Calculated properties

When WSSe (P3m1) (P3m1 order with 33% unlike pairs) is calculated with PET-MAD-S 1.6+D3(BJ) (machine-learned potential), the energy relative to the P3m1 ordering with 13% unlike pairs is -2.206 meV atom⁻¹.